{"formula": "MoTe2 (molybdenum(IV) telluride)", "case": "2D sheet", "xc": "r2SCAN+rVV10", "ionization potential [eV]": 5.08}
{"formula": "C15 HfNi2", "xc": "PBE", "formation energy [eV per atom]": -0.48}
{"formula": "CdHgZn2S2Se2", "sg": "P3m1", "case": "1 + 1 superlattice", "xc": "PET-OMAD-S (machine-learned potential)", "formation energy [eV per atom]": -0.55}
{"formula": "AlInMnNi", "sg": "P4mm", "case": "1 + 1 superlattice", "xc": "PET-OMat-S (machine-learned potential)", "elastic Debye temperature [K]": 383.1}
{"formula": "InTe", "case": "sheet", "xc": "PET-MAD-S 1.6+D3(BJ) (machine-learned potential)", "formation energy [eV per atom]": -0.39}
{"formula": "ordered Y2Al0.5Ga0.5N3", "sg": "P-3m1", "case": "1/1 superlattice", "xc": "PET-OMAD-S (machine-learned potential)", "bulk modulus [GPa]": 177}
{"formula": "BiSbSTe2", "case": "sheet, two layers, parallel, Te over S", "xc": "r2SCAN+D3(BJ)", "binding energy of the two layers [J/m²]": 0.183}
{"formula": "LuScPBi", "sg": "P2/m", "case": "1/1 superlattice", "xc": "PBEsol", "density [g/cm³]": 8.310, "mean distance to the nearest neighbour [Å]": 2.767, "lattice constant a [Å]": 6.783, "lattice constant b [Å]": 3.918, "lattice constant c [Å]": 7.277, "β of the conventional cell [°]": 108.1}
{"formula": "SiGeN2O", "sg": "Cm", "case": "2/2 superlattice", "xc": "PET-OMat-S (machine-learned potential)", "volume [Å³ per atom]": 13.0}
{"formula": "ordered W0.5Mo0.5Se2", "sg": "P-6m2", "xc": "GFN1-xTB (tight binding)", "volume [Å³ per atom]": 19.3}
{"formula": "TiSSe", "case": "2D sheet, bilayer, 180° twist, S on top of Ti", "xc": "LDA", "work function [eV]": 5.70}
{"formula": "ordered NiP0.5As0.5", "sg": "P-6m2", "xc": "PBE", "remark": "doubtful: it includes the strain energy of another functional's geometry", "formation energy [eV per atom]": -0.31}
{"formula": "ordered Al0.5Ga0.5P0.5As0.5", "sg": "Pmm2", "case": "1/1 superlattice", "xc": "PBEsol", "volume [Å³ per atom]": 21.5}
{"formula": "TaNbS2F4", "sg": "P4/mmm", "case": "1 + 1 superlattice", "xc": "PBE", "remark": "doubtful: it includes the strain energy of another functional's geometry", "formation energy [eV per atom]": -2.04}
{"formula": "Ir4NiCu3", "sg": "P2", "xc": "PBE", "density [g/cm³]": 15.88, "mean distance to the nearest neighbour [Å]": 2.583, "lattice constant a [Å]": 4.592, "lattice constant b [Å]": 5.313, "lattice constant c [Å]": 4.641, "β of the conventional cell [°]": 109.9}
{"formula": "ZrTaN2", "sg": "C2/m", "xc": "PET-OMAD-S (machine-learned potential)", "formation energy [eV per atom]": -1.63}
{"formula": "ordered In0.75Ga0.25Te0.5Se0.25S0.25", "sg": "P3m1", "case": "2/2 superlattice", "xc": "rev-vdW-DF2", "formation energy [eV per atom]": -0.37}
{"formula": "dhcp palladium", "xc": "revPBE", "remark": "doubtful", "density of states within about 0.4 eV of the Fermi level [states/eV per atom]": 1.708}
{"formula": "Ta3CN2", "sg": "P-6m2", "xc": "PBEsol", "density [g/cm³]": 14.86, "mean distance to the nearest neighbour [Å]": 2.214, "lattice constant a [Å]": 2.960, "lattice constant c [Å]": 8.584, "mean distance from Ta to its 6 nearest neighbours [Å]": 2.229}
{"formula": "ordered Si0.5Ge0.5", "sg": "P-6m2", "xc": "PBEsol", "volume [Å³ per atom]": 21.2}
{"formula": "Al2AsP", "sg": "P3m1", "case": "3 + 3 superlattice", "xc": "GFN1-xTB (tight binding)", "elastic Debye temperature [K]": 387.6}
{"formula": "Sb2SSeI2", "sg": "Pmn2_1", "xc": "PET-MAD-S 1.6+D3(BJ) (machine-learned potential)", "volume [Å³ per atom]": 31.0}
{"formula": "ordered Ta0.5Nb1.5CN", "sg": "Pmm2", "case": "2/2 superlattice", "xc": "MACE-MPA-0 (machine-learned potential)", "formation energy [eV per atom]": -0.78}
{"formula": "NbS2 (niobium(IV) sulfide)", "case": "2D sheet", "xc": "LDA", "remark": "doubtful: it includes the strain energy of another functional's geometry", "formation energy [eV per atom]": -1.14}
{"formula": "TaMoW6", "sg": "R-3m", "case": "2/2 superlattice", "xc": "PET-OMAD-S (machine-learned potential)", "formation energy [eV per atom]": -0.04}
{"formula": "ordered Hg0.5Zn0.5Se0.5Te0.5", "sg": "R3m", "xc": "PBEsol", "formation energy [eV per atom]": -0.33}
{"formula": "CoCuAs2P2", "sg": "P1", "case": "4/4 superlattice", "xc": "MACE-MPA-0 (machine-learned potential)", "remark": "doubtful: it relaxed to a cell whose proportions differ from the given one's by over 8%", "bulk modulus [GPa]": 91}
{"formula": "SbGaSe2S", "case": "2D sheet, parallel-stacked bilayer, Se on top of S", "xc": "r2SCAN+rVV10", "computed band gap [eV]": 0.54}
{"formula": "CoI2", "case": "sheet", "xc": "LDA", "density of states within about 0.2 eV of the Fermi level [states/eV per atom]": 0.909, "spin polarisation near the Fermi level [%]": 92.74, "largest spin moment on one atom [μB]": 0.838}
{"formula": "MoSe2", "case": "sheet, two layers, parallel, Se over Se", "xc": "LDA", "electron affinity [eV]": 4.12}
{"formula": "WSeTe", "case": "2D sheet, bilayer, 180° twist, Te on top of W", "xc": "r2SCAN", "remark": "doubtful", "electron affinity [eV]": 4.60}
{"formula": "ordered W0.5Mo0.5Co3", "sg": "P-6m2", "xc": "PBE", "formation energy [eV per atom]": -0.08}